First-principles data

* LaGe2TaO6 (P4/mmm): PBE density of states within about 0.2 eV of the Fermi level 0.278 states/eV per atom
* Li₂TaNbO₆ (No. 83), external pressure of 5 GPa: HSE06@PBE calculated smallest direct gap 4.178 eV
* LiSr₂Ge₃ (No. 58), ε_[010] = -2%, uniaxial: PBE density of states within about 0.4 eV of the Fermi level 0.237 states/eV per atom
* YIn₂N₃ (No. 71): MACE-MPA-0 (machine-learned potential) volume 13.6 Å³ per atom